one Ne atom on free-standing monolayer 1H-MoS2 with a vacancy of one Mo and all its six S neighbours, translocation transition state | r2SCAN+rVV10 (remark: within the noise) | real wavenumber along the path with the sheet held still 58 cm-1